Computed values

crystal & case & theory & remark & result \\
\hline
amorphous SiO2 with 4.1 OH per nm² & reaction O-[C4H12NSi]* + Hf(OiPr)4 → O-Hf(OiPr)3* + [C4H12NSi]OiPr (Hf(OiPr)4 = tetraisopropoxohafnium) at a full inhibitor layer of bis(dimethylamino)dimethylsilane (bound by SiMe2(NMe2)2 + H* → SiC4H12N* + C2H7N; 2.1 per nm²), 1.45 nm² cell & r2SCAN+rVV10 & an unconfirmed saddle; one patch of a glass that a learned potential made; the slab has a lower form & Bader net atomic charge of the reacting Si at the saddle point 3.09 e; Bader net atomic charge of the reacting Hf at the saddle point 2.66 e \\
a-Si$_{3}$N$_{4}$ slab terminated by NH$_{2}$ (4.3 nm⁻²) and NH (4.3 nm⁻²) & reaction C2H3O2* + H2O → AcOH + OH* at a full inhibitor layer of acetic acid (bound by AcOH + NH2* → C2H3O2* + NH3; 4.3 per nm²), cell footprint 1.16 nm² & r2SCAN+rVV10 & one patch of a glass that a learned potential made; the saddle covers only part of the step; the slab has a lower form; the top comes before the co-reactant splits & Bader net atomic charge of the reacting Si at the saddle point 3.18 e; Bader net atomic charge of the reacting H at the saddle point 0.63 e \\